DFT results

Formula; Symmetry; System; Theory; Electron work function [eV]
Fe2Co4CGe2; -; (101) film, about 12 Å thick ({111} on the underlying cubic axes), with Pt for the outermost Co; PBEsol; 5.4
RuPt5; P4/mmm, tetragonal; (110)-oriented surface, 7.7 Å thick; r2SCAN; 5.6
CoPtNi2Si5; P3m1, trigonal; (11-20)-oriented surface, 5.6 Å thick; r2SCAN+rVV10; 4.8
Hf2RuSi2; P4/mbm; (100) surface, 12.5 Å film; r2SCAN; 4.2